Calculated properties

S on O's site near the interface of amorphous Al2O3 on monolayer MoS2 (1.0 Å into the amorphous Al2O3 from interface 1, at a site bonded to 3 Al) was studied in HSE06+D3(BJ) (remark: one site in one model; includes a wider rearrangement of the stack; not converged with the cell's size; this method missed its lab check), where its effective correlation energy U_eff at charge state +1 equals -0.40 eV.
one N atom replacing one O atom in a-InGaZnO₄ (O site, original bond lengths Ga–O 1.85 Å, Zn–O 2.05 Å, In–O 2.16 and 2.55 Å) was studied in DFT-HSE06 (remark: a learned potential made the glass; not checked against measurements, and a related check on crystals missed; a single hole may be bound too weakly; one site in one model), where its effective electron correlation energy (U) equals 0.03 eV.
an S vacancy near the interface of amorphous HfO₂ on monolayer MoS₂ (in monolayer MoS₂, 1.5 Å from interface 2, coordinated by 3 Mo) was studied in HSE06+D3(BJ) (remark: one site in one model; a broken-symmetry spin state; this method missed its lab check), where its effective correlation energy U_eff at charge state 0 equals 1.26 eV and its effective correlation energy U_eff at charge state -1 equals 0.54 eV.
Within TASK, H_i near the SiO₂/Si-strained Si₀.₇₅Ge₀.₂₅(001) interface (2.0 Å inside a-SiO₂ from interface 2, coordinated by 1 O (q = +1) or 1 H (q = -1)) (remark: one site in one model; the defect moves or rebonds away from this site; its depth differs with its charge; the same calculation in HSE06 missed its lab check) is found to have an effective correlation energy U_eff at charge state 0 of 0.34 eV.
the O-site N dopant in amorphous InGaZnO (In/Ga/Zn = 1/1/4) (at an O site with original Zn–O bond lengths of 1.94, 1.99, 2.01 and 2.02 Å) was studied in DFT-r2SCAN (remark: a learned potential made the glass; not checked against measurements, and a related check on crystals missed; a single hole may be bound too weakly; one site in one model; may include the glass's own relaxation; includes a lasting rearrangement of the glass; in a larger cell the conduction band may take its electrons), where its effective electron correlation energy (U) equals 0.54 eV.
Within HISS, interstitial O in amorphous In2O3 (at a site where it rests at charge 0 as a peroxide ion, with O bonded to In at 2.13 Å, and O bonded to In at 2.11 Å, In at 2.17 Å) (remark: a learned potential made the glass; not checked against measurements, and a related check on crystals missed; a single hole may be bound too weakly; one site in one model; includes a lasting rearrangement of the glass) is found to have an effective electron correlation energy (U) of -0.70 eV.
the O-site N dopant in amorphous InGaZnO (In/Ga/Zn = 3/1/2) (at an O site with original In–O bond lengths of 2.10, 2.18, 2.21 and 2.27 Å) was studied in DFT-HSE06 (remark: a learned potential made the glass; not checked against measurements, and a related check on crystals missed; a single hole may be bound too weakly; one site in one model; includes a lasting rearrangement of the glass), where its effective electron correlation energy (U) equals -0.32 eV.
Within DD-PBE0, oxygen interstitial (O_i) in amorphous In-Ga oxide with In:Ga = 1:1 (at a site where it rests at charge 0 as a peroxide ion, with O bonded to Ga at 1.96 Å, Ga at 2.01 Å, and O bonded to Ga at 1.89 Å) (remark: a learned potential made the glass; not checked against measurements, and a related check on crystals missed; a single hole may be bound too weakly; one site in one model) is found to have an effective electron correlation energy (U) of -0.57 eV.
the +2 charge state of the peroxide created when holes self-trap in amorphous Ga₂O₃ (in the few-Å vicinity of a VBM O atom, initially threefold coordinated by Ga (1.78, 1.92, 1.94 Å)) was studied in HSE06 (relaxed in HSE06) (remark: a learned potential made the glass; not checked against measurements, and a related check on crystals missed; one site in one model; a lower form of another sort isn't counted), where its effective electron correlation energy (U) equals -1.28 eV.
Within HSE06 (relaxed in HSE06), N on O's site in amorphous In-Zn oxide (In:Zn = 2:1) (at an O site originally bonded to Zn at 1.96 Å, Zn at 2.04 Å, In at 2.13 Å, In at 2.20 Å) (remark: a learned potential made the glass; not checked against measurements, and a related check on crystals missed; one site in one model) is found to have an effective electron correlation energy (U) of -0.16 eV.
interstitial molecular O₂ in amorphous In-Ga-Zn-O with In:Ga:Zn of 1:4:1 (at a void-edge site hosting molecular O₂ (S = 1) at q = 0, one O coordinated to In at 2.62 Å and the other to no metal) was studied in DFT-HSE06 (remark: a learned potential made the glass; not checked against measurements, and a related check on crystals missed; one site in one model; includes a lasting rearrangement of the glass), where its effective electron correlation energy (U) equals 0.44 eV.
V_O defect in the interface region of a-HfO₂ on a-InGaZnO₄ (mixed Ga/In coordination (1 Ga, 2 In), 5.2 Å inside a-InGaZnO₄ from interface 2) was studied in DFT-r2SCAN (remark: one site in one model; includes a wider rearrangement of the stack; not converged with the cell's size; a lower structure may be missing; the same calculation in HSE06 missed its lab check), where its effective correlation energy U_eff at charge state +1 equals -1.63 eV.
Within DD-PBE0, nitrogen substituting for oxygen in amorphous gallium zinc oxide with Ga:Zn = 1:2 (O site originally coordinated by Ga (1.82 Å) and two Zn (1.92 and 1.99 Å)) (remark: a learned potential made the glass; not checked against measurements, and a related check on crystals missed; a single hole may be bound too weakly; one site in one model) is found to have an effective electron correlation energy (U) of 1.15 eV.
interstitial C near the interface of SiO2 on 4H-SiC(1-100) (5.7 Å into the amorphous SiO2 from interface 1, bonded to 1 O + 1 Si at charge +2, bonded to 1 O + 2 Si at charge -2) was studied in DFT-r2SCAN (remark: one site in one model; a lower electronic state wasn't relaxed; includes a wider rearrangement of the stack; the defect moves or rebonds away from this site; the same calculation in HSE06 missed its lab check), where its effective correlation energy U_eff at charge state -1 equals 0.76 eV.
V_O defect in the interface region of a-ZrO₂ on a-Al₂O₃ (mixed Al/Zr coordination (1 Al, 2 Zr), 0.1 Å inside a-Al₂O₃ from interface 1) was studied in DFT-HSE06 (remark: one site in one model; a nearby site is lower; a lower state of another sort isn't counted; this method missed its lab check), where its effective correlation energy U_eff at charge state -1 equals 0.70 eV.
V_O defect in the interface region of a-HfO₂ on a-In₂O₃ (mixed Hf/In coordination (1 Hf, 2 In), 0.5 Å inside a-In₂O₃ from interface 2) was studied in DFT-HSE06 (remark: one site in one model; a nearby site is lower; a lower state of another sort isn't counted; not converged with the cell's size; a lower structure may be missing; this method missed its lab check), where its effective correlation energy U_eff at charge state +1 equals -0.85 eV.
Within DD-PBE0, O interstitial in 2:3:1 (In:Ga:Zn) amorphous In-Ga-Zn oxide (at a site where it rests at charge 0 as a peroxide ion, with O bonded to In at 2.12 Å, In at 2.19 Å, and O bonded to Ga at 2.00 Å, Ga at 2.03 Å) (remark: a learned potential made the glass; not checked against measurements, and a related check on crystals missed; a single hole may be bound too weakly; one site in one model) is found to have an effective electron correlation energy (U) of -0.60 eV.
nitrogen substituting for oxygen in amorphous gallium zinc oxide with Ga:Zn = 5:1 (O site, first coordination shell in the undefected structure: 3 Ga at 1.83, 1.86, 1.93 Å) was studied in HISS (remark: a learned potential made the glass; not checked against measurements, and a related check on crystals missed; a single hole may be bound too weakly; one site in one model; includes a lasting rearrangement of the glass), where its effective electron correlation energy (U) equals 0.71 eV.
Within TASK, O vacancy close to the Ge(001)/GeO₂ interface (2.5 Å from interface 2 in a-GeO₂, coordinated by 2 Ge) (remark: one site in one model; not converged with the cell's size; the same calculation in HSE06 missed its lab check) is found to have an effective correlation energy U_eff at charge state +1 of 0.43 eV and an effective correlation energy U_eff at charge state 0 of 1.85 eV.
Within DFT-HSE06, an O vacancy near the interface of Al2O3 on 4H-SiC(0001) (1.8 Å into the amorphous Al2O3 from interface 2, the C face, (000-1), of 4H-SiC against Al2O3, at a site bonded to 3 Al) (remark: one site in one model; includes a wider rearrangement of the stack; not converged with the cell's size; a lower structure may be missing; this method missed its lab check) is found to have an effective correlation energy U_eff at charge state +1 of 0.24 eV.
interstitial O near the interface of SiO2 on Si3N4 (2.9 Å into the amorphous Si3N4 from interface 1, bonded to 2 Si at charge +1, bonded to 2 Si at charge -2) was studied in DFT-r2SCAN (remark: one site in one model; includes a wider rearrangement of the stack; not converged with the cell's size; the same calculation in HSE06 missed its lab check), where its effective correlation energy U_eff at charge state 0 equals 2.52 eV and its effective correlation energy U_eff at charge state -1 equals -0.37 eV.
the O-site N dopant in amorphous InGaZnO (In/Ga/Zn = 3/1/1) (fourfold O site in the pristine host, with Ga at 1.87 Å and In at 2.18, 2.25 and 2.30 Å) was studied in DFT-HSE06 (remark: a learned potential made the glass; not checked against measurements, and a related check on crystals missed; a single hole may be bound too weakly; one site in one model), where its effective electron correlation energy (U) equals -0.12 eV.
an O vacancy near the interface of amorphous SiO2 on amorphous InGaZnO4 (3.1 Å into the amorphous InGaZnO4 from interface 2, at a site bonded to 1 Ga + 1 In + 1 Zn) was studied in DFT-r2SCAN (remark: one site in one model; not converged with the cell's size; a lower structure may be missing; the same calculation in HSE06 missed its lab check), where its effective correlation energy U_eff at charge state +1 equals -0.07 eV.
Within TASK, an N vacancy near the interface of Si3N4 on the polar faces of Al0.25Ga0.75N (3.3 Å into the Al0.25Ga0.75N from interface 2, the N face, (000-1), of Al0.25Ga0.75N against Si3N4, at a site bonded to 1 Al + 3 Ga) (remark: one site in one model; not converged with the cell's size; the same calculation in HSE06 missed its lab check) is found to have an effective correlation energy U_eff at charge state +2 of -0.05 eV.